First-principles data

Q: What does HSE06 give for BaGa (space group R-3m) (-3% uniaxial strain along [11-20])?
A: The E_strain is 6.169 meV atom⁻¹ and the uniaxial tensile stress (negative in compression) is -1.894 GPa.